{"formula": "Ti2CrIn", "sg": "P4/mmm", "xc": "DFT (r2SCAN)", "Ti-3d N(EF) per eV per Ti atom": 0.39, "Cr-3d N(EF) per eV per Cr atom": 0.42, "In-5s N(EF) per eV per In atom": 0.006, "In-5p N(EF) per eV per In atom": 0.11}
{"formula": "Al6 Ni5 Zn1", "sg": "No. 65", "xc": "DFT (r2SCAN)", "Ni-3d N(EF) per eV per Ni atom": 0.34, "Zn-3d N(EF) per eV per Zn atom": 0.010, "Al-3p N(EF) per eV per Al atom": 0.20}
{"formula": "Ba2 Ga4 Ni5", "sg": "No. 69", "xc": "DFT (r2SCAN)", "Ba-5d N(EF) per eV per Ba atom": 0.38, "Ni-3d N(EF) per eV per Ni atom": 0.58, "Ga-4s N(EF) per eV per Ga atom": 0.059, "Ga-4p N(EF) per eV per Ga atom": 0.44}
{"formula": "Ag1 Cl6 Cu2 Pd1", "sg": "No. 2", "xc": "r2SCAN+U+rVV10", "Ag-4d N(EF) per eV per Ag atom": 0.17, "Cu-3d N(EF) per eV per Cu atom": 0.15, "Pd-4d N(EF) per eV per Pd atom": 0.67, "Cl-3p N(EF) per eV per Cl atom": 0.21}
{"formula": "Al5 Ca1", "sg": "No. 191", "xc": "DFT (r2SCAN)", "Ca-3d N(EF) per eV per Ca atom": 0.29, "Al-3p N(EF) per eV per Al atom": 0.25}
{"formula": "C2 Cu1 Sc4", "sg": "No. 63", "xc": "DFT (r2SCAN)", "Sc-3d N(EF) per eV per Sc atom": 0.59, "Cu-3d N(EF) per eV per Cu atom": 0.063, "C-2p N(EF) per eV per C atom": 0.12}
{"formula": "C3 Cr4 Mo2 Zn3", "sg": "No. 15", "xc": "DFT (r2SCAN)", "Mo-4d N(EF) per eV per Mo atom": 0.76, "Cr-3d N(EF) per eV per Cr atom": 0.98, "Zn-3d N(EF) per eV per Zn atom": 0.017, "C-2p N(EF) per eV per C atom": 0.097}
{"formula": "Pd5 Sc1", "sg": "No. 65", "xc": "DFT (r2SCAN)", "Sc-3d N(EF) per eV per Sc atom": 0.19, "Pd-4d N(EF) per eV per Pd atom": 0.64}
{"formula": "Mg11 Sr1", "sg": "No. 141", "xc": "DFT (r2SCAN)", "Sr-4d N(EF) per eV per Sr atom": 0.75}
{"formula": "Ca3 Mg1 Zn8", "sg": "No. 160", "xc": "DFT (r2SCAN)", "Ca-3d N(EF) per eV per Ca atom": 0.62, "Zn-3d N(EF) per eV per Zn atom": 0.008}
{"formula": "Au3 La2 Ni1", "sg": "No. 25", "xc": "DFT (r2SCAN)", "La-5d N(EF) per eV per La atom": 1.02, "La-4f N(EF) per eV per La atom": 0.11, "Ni-3d N(EF) per eV per Ni atom": 0.56, "Au-5d N(EF) per eV per Au atom": 0.074}
{"formula": "Am2 Mn3 S12 Sb4", "sg": "No. 12", "xc": "DFT (r2SCAN)", "Mn-3d N(EF) per eV per Mn atom": 0.19, "Am-6d N(EF) per eV per Am atom": 0.081, "Am-5f N(EF) per eV per Am atom": 2.84, "Sb-5s N(EF) per eV per Sb atom": 0.034, "Sb-5p N(EF) per eV per Sb atom": 0.038, "S-3p N(EF) per eV per S atom": 0.19}
{"formula": "Fe2 Ni1 V1", "sg": "No. 166", "xc": "DFT (r2SCAN)", "V-3d N(EF) per eV per V atom": 0.52, "Fe-3d N(EF) per eV per Fe atom": 0.52, "Ni-3d N(EF) per eV per Ni atom": 0.48}
{"formula": "Ga1 Nb1 Ta2", "sg": "No. 123", "xc": "DFT (r2SCAN)", "Ta-5d N(EF) per eV per Ta atom": 0.60, "Nb-4d N(EF) per eV per Nb atom": 0.38, "Ga-4s N(EF) per eV per Ga atom": 0.015, "Ga-4p N(EF) per eV per Ga atom": 0.12}
{"formula": "Ba2 Si3 Sn1 Zn4", "sg": "No. 99", "xc": "DFT (r2SCAN)", "Ba-5d N(EF) per eV per Ba atom": 0.14, "Zn-3d N(EF) per eV per Zn atom": 0.006, "Sn-5s N(EF) per eV per Sn atom": 0.011, "Sn-5p N(EF) per eV per Sn atom": 0.25, "Si-3p N(EF) per eV per Si atom": 0.18}
{"formula": "Sr2PdPt3Sb4", "sg": "P-4m2", "xc": "DFT (r2SCAN)", "Sr-4d N(EF) per eV per Sr atom": 0.37, "Pd-4d N(EF) per eV per Pd atom": 0.41, "Pt-5d N(EF) per eV per Pt atom": 0.35, "Sb-5s N(EF) per eV per Sb atom": 0.074, "Sb-5p N(EF) per eV per Sb atom": 0.49}